Computed values

We ran r²SCAN+rVV10 on the reaction NH3(g) → NH2* + H* (dissociative adsorption; NH2 goes to the In atom and H to the P atom) at the two atoms of one dimer (bare In and bare P) on InP(001)-2×4 mixed-dimer surface, clean (A_cell = 2.77 nm²) (remark: charges from the smooth valence density) and found that its total Bader charge of the atoms that came from the gas (at the transition state) is -0.36 e and its total Bader charge of the atoms that came from the gas (with the products adsorbed) is -0.95 e.

We ran r²SCAN on r²SCAN+rVV10 geometries on a surface Pt atom (bonded to 9 Pt, and to C of the adsorbate; 0.2 Å above the adsorbate-free surface's top heavy atom) beside the adsorbed product of the step GaMe3 → GaMe2* + Me* on pristine platinum (111) substrate (adsorbed at an areal density of 0.94/nm²) (remark: the program warned about the relaxation's electronic state; the product may have lower forms) and found that its Bader charge of Pt (ground state) is 0.07 e and its Bader charge of Pt (with the core hole, counting its charge) is 0.09 e.

We ran PBEsol (partly with r²SCAN force constants) + T-matrix on a vacancy on Te's site in ZnTe (space group No. 216) (q = +2) (remark: not checked against measurements; the defect's scattering is probably a little low; a charged defect's resonance can depend on the cell's size; a lower structure may have been missed; this charge state may not be the stable one) and found that its lowest resonant phonon-scattering frequency (sharp or broad, from the scattering phase shifts) is 2.4 THz.

When reacted NbCl5 (split into Cl4Nb (on Ir and O) and Cl (on Ir)) on (2×2)-O_fcc/Ir(111) at θ_O = 0.25 (adsorbed at an areal density of 0.98/nm²) is calculated with r²SCAN on r²SCAN+rVV10 geometries (remark: other products may be lower), the work function with the adsorbate is 6.23 eV.

We ran HISS on defect complex of an oxygen vacancy and an added nitrogen atom near the a-HfO2/a-SiO2 heterointerface (0.3 angstroms inside the HfO2 (amorphous) from interface 1) (remark: one site in one model; not checked against measurements) and found that its binding energy (positive if bound) relative to a free N atom (charge +1 before and after) is 4.06 eV, its binding energy (positive if bound) relative to a free N atom (charge 0 before and after) is 4.93 eV and its binding energy (positive if bound) relative to a free N atom (Fermi level at the CBM of amorphous HfO2) is 9.06 eV.

We ran DFT-r2SCAN on an In atom (bonded to 5 O; 2.81 Å from the defect) at an O vacancy holding two H (charge 0; as two H on metals; the missing O was bonded to 3 In and 1 Zn; nearest metals Zn at 2.3 Å, In at 2.3 Å, In at 2.4 Å, In at 2.5 Å and In at 3.0 Å) in amorphous phase of In-Ga-Zn-O with 1:3:6 cation stoichiometry (remark: such values missed their lab check, which had only other elements; a learned potential made the glass) and found that its quadrupole coupling C_Q of ¹¹⁵In is -157 MHz and its field-gradient asymmetry η is 0.23.

We ran DD-PBE0 on HSE06 geometries on C on Si's site next to Hf on Si's site in beta-Si3N4 (space group P63/m) (charge -3, spin 1/2, about C1 symmetry, nucleus: N with 1 C at 1.38 Å, 1 Si at 1.70 Å and 1 Hf at 2.03 Å, 1.38 Å from the atom with the most spin) and found that its isotropic ¹⁴N hyperfine coupling a is -1.82 MHz, its axial ¹⁴N hyperfine coupling b (A∥ = a + 2b) is 4.85 MHz, its quadrupole coupling eQVzz/h of ¹⁴N is 2.15 MHz and its net spin on the atom (in its Voronoi cell) is 0.120 electrons.

When ZrAl3 (space group No. 139) (D0₂₃ structure, uniaxial tension along [001], all other stresses relaxed) is calculated with RPBE (remark: not checked against measurements; in r2SCAN an instability sets in before the peak), the engineering tensile strain at the peak stress is 17.5 %.

When the reaction Si-H* + PO(OMe)3 → Si-PO(OMe)2* + MeOH (ligand exchange on a hydrogen-ended surface) on H/Si(100)-(2×1) with one H at each end of every dimer (A_cell = 1.18 nm²) is calculated with RPBE//r²SCAN+rVV10 (remark: not checked against measurements), the adsorption energy before reaction (negative if bound) is 0.43 eV, the reaction energy (from the separated reactants to the separated products) is 0.66 eV, the reaction energy (from the separated reactants to the adsorbed products, before desorption) is 0.90 eV and the desorption energy of the gaseous product is -0.24 eV.

We ran HSE06-D3(BJ)//r²SCAN+rVV10 on the etch step *Ga + *AsH2 + HBr(g) → *Ga-Br + AsH3(g) (HBr turning AsH2 into AsH3; once the site has reacted with 2 HBr) on unpassivated GaAs(110) surface (A_cell = 1.35 nm²) (remark: not checked against measurements; a better way to the gas may need less; the barrier may be largely the molecule's release from another site) and found that its overall barrier (largest rise from any state to a later one, desorption included) is 1.22 eV.

When the gas-phase dissociative electron attachment e⁻ + GaMe2(iPr-amd) → GaMe(iPr-amd)⁻ + CH3 (iPr-amd: N,N'-diisopropylacetamidinato) is calculated with ωB97M-V//ωB97X-D3(BJ) (remark: not checked against measurements), the thermochemical threshold energy at 0 K is 2.46 eV.

We ran DFT-HSE06 on H interstitial in 3:1:2 (In:Si:Zn) amorphous In-Si-Zn oxide (mean of 4 sites with 2 In coordinating the site, E_F at the conduction band bottom, against ½H2) (remark: a learned potential made the glass; not checked against measurements) and found that its formation energy (charge -1, counting only the hydride at -1) is 0.66 eV.

We ran ωB97X-D3(BJ) on gaseous W(SiBrCl2)Br4 and found that its dipole moment is 1.15 D.

When an N dangling bond bonded to two Si, close to the interface of Si3N4 on (001) Si (1.6 Å into the amorphous Si3N4 from interface 1, total charge +1, reaction: N-H → bare N + H in a nearby bond) is calculated with r²SCAN + harmonic transition-state theory (remark: one path at one site in one model; the bonds that change differ from those named; the products have a lower arrangement; a carrier stays in the bands, so the reacting atoms have another charge; only H's modes are counted; no tunnelling; not checked against measurements), the kinetic isotope effect on the reverse rate, hydrogen over deuterium (at 125 °C) is 1.8 and the kinetic isotope effect on the reverse rate, hydrogen over deuterium (at 400 °C) is 1.6.

When the reaction Al(acac)(CH3)2* → Al(acac)(CH3)* + CH3* on Mo(321) (acac: acetylacetonate) is calculated with optB88-vdW//rev-vdW-DF2 (remark: the same calculation in rev-vdW-DF2 missed its lab check), the activation barrier from the adsorbed reactant is 0.17 eV and the energy of the transition state relative to the gas-phase reactant is -3.30 eV.

When C on B's site next to C on N's site in BN (space group F-43m) (charge +1, spin 1/2, about Cs symmetry, nucleus: N with 4 B at 1.55 to 1.59 Å, 2.52 Å from the atom with the most spin, mean of 2 alike) is calculated with DFT-HSE06, the net p spin on the atom (in its PAW sphere) is 0.045 electrons.

When an O atom (bonded to 2 Ga and 1 Zn; 3.13 Å from the defect) at interstitial H (charge -1; as a hydroxyl; nearest metals Ga at 2.5 Å, Zn at 2.6 Å, Zn at 2.8 Å, Zn at 2.8 Å and Ga at 3.1 Å) in amorphous Ga-Zn oxide (Ga:Zn = 1:1) is calculated with DFT-r2SCAN (remark: such values missed their lab check; a learned potential made the glass; metals trap two of the electrons; includes a lasting rearrangement of the glass), the quadrupole coupling C_Q of ¹⁷O is 5.26 MHz and the field-gradient asymmetry η is 0.59.

We ran DFT-r2SCAN on an O atom (bonded to 1 Ga and 2 Zn; to 2 Ga and 2 Zn without the defect; 2.33 Å from the defect) at an O vacancy holding one H (charge -1; as H on metal; the missing O was bonded to 1 Ga and 3 Zn; nearest metals Ga at 1.6 Å, Zn at 1.7 Å, Zn at 2.1 Å, Zn at 2.2 Å and Zn at 3.0 Å) in non-crystalline Ga-Zn oxide of metal composition Ga:Zn = 1:5 (remark: not checked against measurements; a learned potential made the glass; it may ionize in a larger cell; metals trap two of the electrons, and in HSE06 such forms are almost never as stable as charge +1; without the cell's charged background, about 0.2 eV higher per unit of positive charge; with the core hole its sign may differ) and found that its initial-state O 1s binding-energy shift (relative to its element's mean in the defect-free film) is -0.18 eV and its initial-state O 1s binding-energy shift (relative to the same atom without the defect) is -0.46 eV.

We ran DFT-r2SCAN on C on Si's site with added H near the interface of nitrided SiO2 on 4H-SiC(11-20) (0.9 Å into the 4H-SiC from interface 1) (remark: one site in one model; shallow levels aren't counted; the passivant doesn't stay bonded at the defect) and found that its stable charge with the Fermi level at the VBM of 4H-SiC is 1 e and its stable charge with the Fermi level at the CBM of 4H-SiC is -1 e.

We ran LAK on r²SCAN geometries on an O atom (bonded to 2 In and 2 Zn at 1.95 to 2.14 Å) in amorphous phase of In-Ga-Zn-O with 1:3:2 cation stoichiometry (sample 6, generated by quenching, no defect introduced) (remark: such values missed their lab check; a learned potential made the glass) and found that its quadrupole coupling C_Q of ¹⁷O is 0.85 MHz.

When a substitutional Sn impurity at the Ga site neighboring a substitutional Li impurity at the Ga site in monoclinic Ga2O3 (charge +1, spin 1, on the Ga site with 4 O at a mean 1.84 Å and the Ga site with 6 O at a mean 2.00 Å, about Cs symmetry, nucleus: Ga with 4 O at 1.82 to 1.86 Å, 3.31 Å from the atom with the most spin, mean of 2 alike) is calculated with DFT-HSE06 (remark: the isotropic part lacks core polarization), the isotropic ⁶⁹Ga hyperfine coupling a is -7.06 MHz and the axial ⁶⁹Ga hyperfine coupling b (A∥ = a + 2b) is 0.27 MHz.

When the aqueous oxidation of the Si-Si bond of SiH2(OH)-SiH3 (a cluster model of silicon) by peracetic acid with HF (3 further explicit waters, etchant at 1 mol/L, its parts already together, multistep oxidation) is calculated with ωB97M-V/SMD//B3LYP-D4 (remark: this method missed its lab check), the gas-phase electronic part of the Gibbs energy barrier at 25 °C is 19.5 kJ/mol, the continuum solvation part of the Gibbs energy barrier at 25 °C is 9.1 kJ/mol, the zero-point part of the Gibbs energy barrier at 25 °C is 2.7 kJ/mol, the thermal enthalpy part of the Gibbs energy barrier at 25 °C is -3.2 kJ/mol and the entropic (-TΔS) part of the Gibbs energy barrier at 25 °C is 57.6 kJ/mol.

We ran DFT-PBEsol on the band of the B-O stretch of O bonded to B and Si (one mode per cell) at the reacting site after the step O-SiMe3* + BCl3 → O-BCl2* + SiMe3Cl (earlier: SiMe3(NMe2) binds at O-H and loses NMe2 as HNMe2) on Q³ α-cristobalite SiO2(101) surface (4.9 SiOH nm⁻²) (1.6 nm² per periodic cell) (remark: such values missed their lab check in r2SCAN+rVV10; the product may have lower forms) and found that its harmonic wavenumber is 1410 cm-1.

We ran DFT-HSE06 on an O atom (bonded to 2 Al at 1.75 to 1.76 Å and 1 Ga at 1.94 Å; 3.9 Å from the defect's centre; 1.2 Å into the amorphous Al2O3 from the interface) at an O vacancy with 2 N in place of 2 O beside it (charge +2; 0.8 Å into the amorphous InGaZnO4 from the interface) in a stack of amorphous Al2O3 film on amorphous InGaZnO4 (remark: one small model of the interface; includes a wider rearrangement of the stack) and found that its intrinsic-atomic-orbital (IAO) charge of O (ground state) is -0.86 e.